PBEsol run on FeTi2Te3Se (space group #8) finished: mean distance between the Te site and its first-shell neighbors = 2.725 Å
PBEsol run on ScRh6C2Te2 (space group Pm) finished: mean distance between the Te site and its first-shell neighbors = 2.640 Å